With PBEsol, we obtain for the Ni3Rh (100) surface (I4/mmm, No. 139) (5.3 Å thick film) a net moment of 0.72 μB/atom.

With mBEEF, we obtain for Co5WTi3Ta3 (Imm2, No. 44) a net moment of 0.52 μB/atom.

Calculations on the In2Co (010) surface (Fddd, No. 70) (9.4 Å thick film) with HSEsol yield a net moment of 0.50 μB/atom.

Calculations on the (110) surface of MnNi2Al3 (P4/mmm) (4.0 Å film) with optPBE-vdW yield a net moment of 0.53 μB/atom.

With HSE06, we obtain for the GdNaSe2 (11-20) surface (R-3m, No. 166) (4.1 Å thick film) a net moment of 1.75 μB/atom.

Calculations on MnInI3 (C2/m, No. 12) with HSE06 (remark: not the ground state) yield a net moment of 1.00 μB/atom.

Calculations on the (101) surface of MnAl (I41/amd) (13.2 Å film) with PBEsol yield a net moment of 1.37 μB/atom.

With HSE06, we obtain for a (100) film of Sc2Co2Zn (about 10 Å thick (on the ordered crystal's own axes), with Fe for the outermost Co) a net moment of 0.52 μB/atom.

With PBEsol+SOC, we obtain for the Al2Ti6C (111) surface (Fm-3m, No. 225) (4.7 Å thick film) a net moment of 0.64 μB/atom.

Calculations on the NdCsS2 (11-20) surface (R-3m, No. 166) (4.2 Å thick film) with PBEsol yield a net moment of 0.75 μB/atom.

With LDA, we obtain for Ni4Co3Fe2 (C2/m, No. 12) a net moment of 1.37 μB/atom.

With MS-B86bl, we obtain for a (100) film of FeIr2Pt (about 8 Å thick) a net moment of 0.92 μB/atom.

With HSE06, we obtain for the (11-20) surface of Ni7Cu2 (P-31m) (4.3 Å film) (remark: doubtful: the cells may be in different spin or electronic states, so their differences needn't come from the stated change) a net moment of 0.67 μB/atom.

With HSE03, we obtain for the (001) surface of CoNi (Pnma) (9.9 Å film) a net moment of 1.41 μB/atom.

With r2SCAN, we obtain for the cotunnite-type manganese(II) fluoride (010) surface (Pnma, No. 62) (10.5 Å thick film) (remark: not the ground state) a net moment of 1.67 μB/atom.

With LDA, we obtain for KRuOCl4 (C2/m) a net moment of 0.00 μB/atom.

With vdW-DF-C09, we obtain for the Ni2PdCo (11-20) surface (P-6m2, No. 187) (3.8 Å thick film) a net moment of 0.92 μB/atom.

Calculations on the (110) surface of V4Ru3Co (P4/mmm) (10.5 Å film) with optPBE-vdW yield a net moment of 0.19 μB/atom.

Calculations on the (001) surface of IrIn2O6 (P42/mnm) (9.8 Å film) with PBEsol yield a net moment of 0.06 μB/atom.

Calculations on the (11-20) surface of RbGdO2 (R-3m) (3.5 Å film) with PBEsol yield a net moment of 1.75 μB/atom.

With HSE06, we obtain for a (110) film of Mn2Fe3Co2 (about 11 Å thick (on the ordered crystal's own axes), with Pd for the outermost Co) a net moment of 2.52 μB/atom.

With HSE06, we obtain for the (0001) surface of Ni2Se3 (R-3c) (5.2 Å film) (remark: doubtful: the cells may be in different spin or electronic states, so their differences needn't come from the stated change) a net moment of 0.28 μB/atom.

With HSE03, we obtain for a film with its surfaces parallel to the (10-10) planes of CoFe3Ta2 (approximately 12 Å thick, indexed in the ordered unit cell, with Mo on the outermost Fe sites) (remark: doubtful: the cells may be in different spin or electronic states, so their differences needn't come from the stated change) a net moment of 1.38 μB/atom.

Calculations on VZr2Se6 (C2/m, No. 12) with r²SCAN+D3(BJ) yield a net moment of 0.13 μB/atom.